Calculated properties

Q: What does r²SCAN + T-matrix and Boltzmann transport give for a Ru_C center in diamond (carbon) (defect charge +1, spin moment 1 μB, 1×10²⁰ defects per cm³, 300 K, BTE-RTA, phonon-electron scattering not included) (remark: this method missed its lab check on dopants that give free carriers; leaves out scattering by the defect's spin or reorientation; rough, as its electronic state depends on the k-points; sensitive to a small gap between the defect's levels)?
A: The phonon frequency (below which 50% of the heat is carried) is 12 THz and the phonon mean free path (below which 50% of the heat is carried) is 140 nm.

Task: estimate the r²SCAN result for a Se_P center in 3C-gallium phosphide (charge +1, atom: Ga with 3 P at 2.34 Å and 1 Se at 2.52 Å, 2.5 Å from the defect).
Answer: Bader charge of Ga (ground state) 0.82 e and change in the Bader charge of Ga (from the perfect crystal) 0.02 e

Task: estimate the RPBE//rev-vdW-DF2 result for the reaction Sc(acac)3* → Sc(CH3C(O)CHC(CH2)O)(acac)2* + H* on Al/Sc-terminated Al3Sc(111) precovered with 4.9 CH3 per nm² (2.03 nm² cell, acac: acetylacetonate) (remark: it binds differently on the clean surface).
Answer: energy of the transition state less that on the clean surface, both relative to the gas 2.18 eV

Task: estimate the PBEsol on HSE06 geometries result for interstitial Ti in zinc-blende GaAs (F-43m) (charge +1, spin 3/2, about Td symmetry, nucleus: As with 4 Ga at 2.39 to 2.46 Å, 5.02 Å from the atom with the most spin, mean of 4 alike).
Answer: quadrupole coupling eQVzz/h of ⁷⁵As 35.5 MHz and net spin on the atom (in its Voronoi cell) 0.000 electrons

Q: What does transition-state theory on RPBE//r²SCAN+rVV10 give for the reaction NH3(g) → NH2* + H* (dissociative adsorption; NH2 goes to the In atom and H to the P atom) at two bonded surface atoms (bare In and bare P) on pristine (110) facet of InP (1.47 nm² supercell) (remark: r2SCAN+rVV10 missed its lab check on barriers)?
A: The log10 of the rate of crossing the barrier in s⁻¹ (from the gas at 1 Torr, per free site, 400 °C) is -6.7, the log10 of the rate of crossing the barrier in s⁻¹ (from the gas at 1 Torr, per free site, 550 °C) is -5.0, the log10 of the rate of crossing the barrier in s⁻¹ (from the gas at 1 Torr, per free site, 700 °C) is -3.8, the log10 of the rate constant of crossing the barrier in s⁻¹ (from the adsorbed state, 400 °C) is -1.2, the log10 of the rate constant of crossing the barrier in s⁻¹ (from the adsorbed state, 550 °C) is 1.3 and the log10 of the rate constant of crossing the barrier in s⁻¹ (from the adsorbed state, 700 °C) is 3.0.

Q: What does r²SCAN+rVV10 give for 4H-SiC(000-1) with one H per top C atom, after an uptake of 2.0 H nm⁻² (0.98 nm² surface cell) (remark: a rebuilt layer, which a real surface needn't reach; from a provisional projection; on the hexagonally stacked one of this polytype's two terraces)?
A: The mean ICOHP of the intact back bonds to Si before the modification (surface C bonded to 1 H of the added atoms) is -7.21 eV and the mean ICOHP of the intact back bonds to Si after the modification (surface C bonded to 1 H of the added atoms) is -7.37 eV.

Q: What does r²SCAN give for an In atom (bonded to 6 O; 2.76 Å from the defect) at interstitial H (charge -1; as a hydroxyl; nearest metals In at 2.6 Å, In at 2.6 Å, In at 2.7 Å, In at 2.8 Å and In at 3.1 Å) in amorphous In-Ga-Zn oxide (In:Ga:Zn = 10:1:1) (remark: not checked against measurements; a learned potential made the glass; it may ionize in a larger cell; metals trap two of the electrons, and in HSE06 such forms are almost never as stable as charge +1; without the cell's charged background, about 0.2 eV higher per unit of positive charge; with the core hole its sign may differ)?
A: The initial-state In 1s binding-energy shift (relative to its element's mean in the defect-free film) is -0.15 eV and the initial-state In 1s binding-energy shift (relative to the same atom without the defect) is 0.28 eV.

Task: estimate the LAK on r²SCAN geometries result for an O atom (bonded to 3 Ga and 1 Zn; to 3 Ga without the defect; 3.50 Å from the defect) at an O vacancy holding one H (charge +1; as H on metal; the missing O was bonded to 3 Ga; nearest metals Ga at 1.6 Å, Ga at 2.0 Å, Ga at 3.0 Å, Ga at 3.1 Å and Zn at 3.3 Å) in amorphous Ga-Zn-O with Ga:Zn = 5:1 (remark: such values missed their lab check; a learned potential made the glass; includes a lasting rearrangement of the glass).
Answer: quadrupole coupling C_Q of ¹⁷O 3.73 MHz

Task: estimate the r²SCAN on HSE06 geometries result for Ta on Hf's site next to Y on Hf's site in HfZrO4 (Pc) (polar orthorhombic phase, Hf and Zr in alternate (001) planes, charge +1, spin 1/2, about C1 symmetry, nucleus: Hf with 7 O at 2.09 to 2.28 Å, 2.12 Å from the atom with the most spin) (remark: a lower, rearranged state exists).
Answer: net spin on the atom (in its Voronoi cell) -0.009 electrons

Task: estimate the rev-vdW-DF2 result for the reaction Ir(EtCp)(CO)2* + O* → Ir(EtCp)(CO)* + CO2* on Ir(111) precovered with 7.4 O per nm² (1.61 nm² cell) (remark: this method missed its lab check on clean surfaces' barriers).
Answer: activation barrier from the separately adsorbed reactants 1.78 eV

Task: estimate the HSE result for Mg_Zn-W_In in InGaZnO4 (IGZO) (P2/m, No. 10) (Ga and Zn ordered in rows, charge +2, spin 1/2, on the In site with 6 O at a mean 2.19 Å, about C1 symmetry, nucleus: O with 1 W at 2.01 Å, 1 Zn at 2.06 Å and 2 In at 2.22 to 2.24 Å, 2.01 Å from the atom with the most spin, the lower in isotropic coupling's size of 2 such) (remark: sensitive to the k-mesh).
Answer: isotropic ¹⁷O hyperfine coupling a -3.39 MHz, axial ¹⁷O hyperfine coupling b (A∥ = a + 2b) -5.16 MHz, quadrupole coupling eQVzz/h of ¹⁷O -0.99 MHz, field-gradient asymmetry η 0.60, net spin on the atom (in its Voronoi cell) 0.042 electrons and net p spin on the atom (in its PAW sphere) 0.011 electrons

Q: What does DLPNO-CCSD(T)/CBS//B3LYP-D4 plus ωB97M-V/SMD solvation give for the transformation of Ti(OH)3(OTi(OH)3) into Ti(OH)3(OC(O)(CH3)) by aqueous CH3COOH with release of Ti(OH)4 (pure water as a continuum only, non-dissociated solutes at 1 mol/L) (remark: checked against only a few measurements)?
A: The Gibbs energy of reaction at 25 °C is 32.7 kJ/mol.

Task: estimate the r²SCAN result for Nb at the Σ5 symmetric tilt grain boundary on the (310) plane with [001] tilt axis in fcc Cu (0.81 nm² per solute atom) (remark: not checked against measurements).
Answer: free-surface segregation energy from a substitutional site in bulk Cu (negative if bound) (solute at its most stable site on either fracture surface) -0.38 eV

Task: estimate the TASK result for an O vacancy near the interface between amorphous SiO2 and monolayer MoS2, SiO2 on top (d = 7.3 Å from interface 2 into a-SiO2, local coordination 2 × Si) (remark: one site in one model; a metastable level in HSE06; not converged with the cell's size; the same calculation in HSE06 missed its lab check).
Answer: transition level above valence band of monolayer MoS2 (+2/+1) 1.26 eV

Task: estimate the HSE result for a Se_O center in cubic indium oxide (net magnetization 0 μB (q = +2), 1 μB (q = +1)) (remark: one charge is never the lowest (negative U); such values missed their lab check).
Answer: relaxation energy (charge +2, from the geometry of charge +1) 1.83 eV, Huang Rhys factor (charge +2, from the geometry of charge +1) 51, effective phonon energy (charge +2, along the +2/+1 configuration coordinate) 33 meV and effective phonon energy (charge +1, along the +2/+1 configuration coordinate) 21 meV

Task: estimate the optB88-vdW on rev-vdW-DF2 geometries result for an ordered monolayer of the amine C12H27N (R-NH2 → RNH2*, R = dodecyl) on bare Pd(111) surface (3.81 molecules per square nanometre, with 1 in the computational cell) (remark: not checked against measurements; r2SCAN+rVV10's magnetism here may be an artefact; noisy by about 0.05 eV).
Answer: work function of the uncoated surface 5.59 eV

Task: estimate the r²SCAN result for a Ga atom (bonded to 4 O; 3.43 Å from the defect) at interstitial H (charge +1; as a hydroxyl; nearest metals In at 2.4 Å, In at 2.6 Å, Ga at 3.0 Å, In at 3.1 Å and In at 3.3 Å) in amorphous In-Ga-Zn oxide (In:Ga:Zn = 3:2:1) (remark: such values missed their lab check; a learned potential made the glass).
Answer: quadrupole coupling C_Q of ⁷¹Ga 10.2 MHz and field-gradient asymmetry η 0.09

Q: What does ωB97M-V/C-PCM//B3LYP-D4 give for the aqueous cleavage of the Si-Ge bond of Si(GeH3)(OH)2-GeH3 (a cluster model of SiGe) by HF (4 further explicit waters, etchant at 1 mol/L, associative path) (remark: this method missed its lab check)?
A: The Gibbs energy of the reactant complex relative to the separated reactants (25 °C) is 22.5 kJ/mol, the Gibbs energy of the first transition state relative to the separated reactants (Si-F forms and 3 H transfers, 25 °C) is 62.4 kJ/mol, the Gibbs energy of the first intermediate relative to the separated reactants (adduct, 25 °C) is 52.1 kJ/mol, the Gibbs energy of the second transition state relative to the separated reactants (Si-Ge breaks, 25 °C) is 56.2 kJ/mol, the Gibbs energy of the second intermediate relative to the separated reactants (with the bond broken and a new group on the center, 25 °C) is 46.3 kJ/mol and the Gibbs energy of the product complex relative to the separated reactants (25 °C) is -86.9 kJ/mol.

Q: What does rev-vdW-DF2 give for an ordered monolayer of the thiol C4H10S (R-SH → RS* + H*, R = butyl, H* on a surface anion) on pristine (110) surface of rutile GeO2 (3.74 molecules per square nanometre, with 2 in the computational cell) (remark: this kind of calculation missed its lab check; sensitive to the slab's thickness)?
A: The monolayer thickness (from the uncoated surface's top atom to the molecules', not counting H) is 5.3 Å.

Q: What does r²SCAN give for diffusion of the pair of substitutional Ge and a vacancy on Al sites along the Σ3 (112)[1-10] symmetric tilt grain boundary in CsCl-type IrAl (remark: not checked against measurements)?
A: The segregation energy from the same defect in bulk IrAl (negative if bound) is -0.33 eV.

Task: estimate the HSE result for an O vacancy near the interface of amorphous SiO2 on β-Ga2O3(-201) (6.1 Å into the β-Ga2O3 from interface 2, at a site bonded to 4 Ga) (remark: one site in one model; a metastable level; this method missed its lab check).
Answer: transition level above valence band of β-Ga2O3 (+1/0) 2.59 eV, transition level below conduction band of β-Ga2O3 (+1/0) 1.60 eV, transition level above valence band of amorphous SiO2 (+1/0) 3.00 eV and transition level below conduction band of amorphous SiO2 (+1/0) 4.47 eV

Q: What does rev-vdW-DF2 give for the reaction BH3* → BH2* + H* on Mo(110) precovered with 2.3 (Cp) per nm² (1.75 nm² cell) (remark: this method missed its lab check on clean surfaces' barriers; the barrier may be too high, as the path starts above the reactants' lowest state; any barrier to entering the layer is left out)?
A: The energy of the transition state relative to the gas-phase reactant is -2.63 eV.

Q: What does r²SCAN+rVV10 give for a loss peak (mostly the antisymmetric C-H stretch of CH3 bonded to N) in the infrared difference spectrum (after less before, reacting groups only, field normal to the surface, 20 cm-1 line width) of the step O-H* + O-SiMe2(NMe2)* → (O)2SiMe2* + HNMe2 (earlier: SiMe2(NMe2)2 binds at O-H and loses NMe2 as HNMe2) on hydroxyl-terminated α-Al2O3(0001) (15.3 μ-OH/nm²) (cell area 1.4 nm²) (remark: not checked against measurements; the product may have lower forms)?
A: The infrared intensity lost (per cell, as that of one line of the same height) is 19 km/mol.

Task: estimate the HSE06 on r²SCAN geometries result for a Zn atom (bonded to 3 O; to 4 O without the defect; 3.60 Å from the defect) at interstitial H (charge -1; as a hydroxyl; nearest metals In at 2.3 Å, Zn at 2.5 Å, In at 2.5 Å, In at 2.7 Å and Zn at 3.0 Å) in amorphous phase of In-Ga-Zn-O with 5:1:3 cation stoichiometry (remark: such values missed their lab check; a learned potential made the glass; metals trap two of the electrons, and in HSE06 such forms are almost never as stable as charge +1; includes a lasting rearrangement of the glass).
Answer: quadrupole coupling C_Q of ⁶⁷Zn 19.6 MHz